Simulation summary

According to r2SCAN+rVV10, the (001) surface of orthorhombic Tl2SeO4 (Pnma) has an E_surf of 0.25 J/m².

According to r2SCAN+rVV10, Sc4GaTe (Pnma) has a calculated band gap E_g of 0.00 eV.

According to DD-r2SCANH with spin-orbit coupling, 2H-MoS2 has a calculated band gap E_g of 1.42 eV.

According to r²SCAN, tetragonal Hf3SnO8 (I-42m) has a mean atomic volume of 11.2 A^3/atom.

According to r2SCAN+rVV10, tetragonal BaMgBiF (P4/nmm) has a net spin moment of 0.00 Bohr magnetons per atom.

At the r2SCAN+rVV10 level, cubic Hg2Ru2O7 (Fd-3m) shows a largest atom-resolved magnetic moment of 1.29 μ_B, a μ_0M of 0.00 T and a min(E_non-FM) − E_FM of -121 meV per magnetic atom.

At the r²SCAN level, the (10-1) surface of monoclinic Ga2S3 (Cc) shows an E_surf of 0.50 J/m².

According to r2SCAN+rVV10, rhombohedral Ag3ScCl6 (R-3) has a shear modulus of 10 GPa and a Young's modulus of 27 GPa.

At the r2SCAN+rVV10 level, Cu2HgSnTe3Se (Cm) shows a shear modulus of 20 GPa and a Young's modulus of 54 GPa.

According to r²SCAN, K3BiAs6Se12 (P-3) has a calculated band gap E_g of 1.76 eV.

According to r²SCAN, orthorhombic YPd4Si2 (Pnma) has an E_f of -0.84 eV atom⁻¹.

At the r²SCAN level, the (130) surface of orthorhombic Zr3SiO (Cmcm) shows an electron work function of 3.63 eV.